Within PBEsol, LaPtIn₃ intermetallic [I4mm] is found to have a mean density of states in a window of roughly ±0.2 eV centred on EF of 0.480 states/eV per atom. LiZnSn intermetallic [F-43m] was studied in PBEsol, where its calculated VBM–CBM gap equals 0.0 eV. MnAu2Ga [Fm-3m] was studied in r2SCAN (remark: without LO-TO splitting), where its maximum zone-center phonon frequency (no LO-TO splitting) equals 165 cm^-1. tantalum diphosphide (TaP₂) [C2/m] was studied in HSE06 (remark: without LO-TO splitting), where its maximum zone-center phonon frequency (no LO-TO splitting) equals 477 cm^-1.